Computed values

Within PW91, neutral S on the Se site (S_{Se}) in monoclinic GaCuSSe (space group #9) (biaxially strained by +0.75% in the (001) plane (tetragonal {001}), cell of 32 atoms, relative to the elemental phases) (remark: doubtful: it includes the strain energy of another functional's geometry) is found to have a formation energy of -0.31 eV. orthorhombic CoFeMn (space group #42) was studied in PBEsol, where its unit-cell edge length a equals 2.731 Å, its unit cell dimension b equals 3.952 Å, its c lattice constant equals 11.93 Å, its theoretical density equals 8.755 g/cc, its average distance from each atom to its closest neighbor equals 2.402 Å and its shortest nearest-neighbor distance equals 2.402 Å. A (11-20)-oriented surface of trigonal CdMgS2 (space group #156) (thickness t = 8.2 Å) was studied in PBE0@PBE, where its conduction band minimum below the vacuum level equals 3.22 eV. trigonal MoSTe (space group #156) was studied in PBE+D3(BJ), where its density of states within about 0.4 eV of the Fermi energy equals 0.124 states/eV per atom. Within PBE, As incorporated on the Si sublattice (As_{Si}) (next to 2 Si and 2 Sn) in tetragonal SnSi3 (space group #115) (site fraction 1/24) is found to have a substitution energy E_sub of 0.25 eV. Within vdW-DF, monoclinic Al3Ga2In3P7N (space group #8) is found to have a formation enthalpy of -0.42 eV atom⁻¹. A (100)-oriented surface of tetragonal Al4ZnPd (space group #97) (thickness t = 12.4 Å) was studied in PBE, where its E_vac − E_F equals 4.28 eV. Within PBEsol, neutral Al on the P site (Al_{P}) (next to 3 Al and 1 In) in trigonal AlInPAs (space group #156) (36-atom supercell, referenced to the pure elements) (remark: doubtful) is found to have a formation energy of 3.39 eV. As incorporated on the Se sublattice (As_{Se}) (4-fold site) in orthorhombic GeSc2Se2Te2 (space group #44) (dopant: As, 10%) was studied in r2SCAN, where its unit-cell edge length a equals 5.688 Å, its unit cell dimension b equals 5.721 Å, its c lattice constant equals 11.47 Å, its average distance from the dopant site to its 4 nearest neighbors equals 2.693 Å and its change in cell volume per atom equals 0.266 %. Within PBE+D3(BJ), a neutral Mo vacancy (V_{Mo}) (next to 3 S and 3 Se) in trigonal Mo2SSe3 (space group #156) (24-atom supercell, referenced to the pure elements) is found to have a formation energy of 5.82 eV. A neutral Zn vacancy in LiZnNbO4 (space group P4122) (28-atom cell) was studied in PBEsol, where its net spin magnetic moment per cell equals 1.996 Bohr magnetons and its highest spin moment of any atom equals 0.246 Bohr magnetons. Within PBE0, monoclinic CdMgO2 (space group #6) is found to have a calculated energy gap of 2.76 eV. A (101)-oriented surface of theta-CuAl2 (thickness t = 7.5 Å) was studied in PBEsol, where its calculated energy gap equals 0.00 eV. In the lab, bulk CuAl2 (CuAl2 type, I4/mcm) shows a band gap of 0 eV (a metal, no gap). rhombohedral Ca3As2O8 (space group #166) was studied in r2SCAN, where its formation enthalpy equals -2.50 eV atom⁻¹. In experiments on Ca3As2O8 (R3c), the formation enthalpy is -3330.5 kJ/mol (298 K). Within PBE, Hf substituting for Ti in FeB-type TiSi (space group Pnma) (25% Hf) is found to have a density of states within about 0.4 eV of the Fermi energy of 0.401 states/eV per atom. A (10-10)-oriented surface of rhombohedral BiLi5 (space group #155) (thickness t = 9.1 Å) was studied in PBEsol, where its calculated energy gap equals 0.00 eV. Within PBEsol0, a (11-20)-oriented surface of trigonal ZnCdO2 (space group #156) (thickness t = 6.7 Å) is found to have a valence band maximum below the vacuum level of 7.15 eV. monoclinic BaPI (space group #9) was studied in revPBE+D3(BJ), where its calculated lowest direct band-gap energy E_dir equals 0.350 eV. The (110) surface of alpha-Sn (space group Fd-3m) (18.8 Å film, hydrogen-capped) was studied in WC (remark: doubtful), where its density of states within about 0.2 eV of the Fermi energy equals 0.014 states/eV per atom. monoclinic Rh4Co3FeSc4 (space group #10) was studied in PET-OMat-S (machine-learned potential), where its formation enthalpy equals -0.54 eV atom⁻¹. Within HSE06+D3(BJ), the (11-20) surface of InAlS3 (space group R3c) (12.7 Å film) is found to have a calculated energy gap of 2.45 eV. Within LDA, Se substituting for Te in WVS2Te2 (space group P-6m2) (1 in 8) is found to have a density of states within about 0.4 eV of the Fermi energy of 0.491 states/eV per atom, a spin polarization P close to the Fermi level of -7.31 %, a net spin magnetic moment per cell of 1.446 Bohr magnetons and a highest spin moment of any atom of 0.369 Bohr magnetons. tetragonal SnPb3SeTe3 (space group #123) was studied in SevenNet-0 (machine-learned potential), where its formation enthalpy equals -0.43 eV atom⁻¹. A (010)-oriented surface of orthorhombic Al2Mg (space group #65) (thickness t = 18.9 Å) was studied in r2SCAN (remark: doubtful: it includes the strain energy of another functional's geometry), where its surface energy per unit area equals 0.86 J m-2.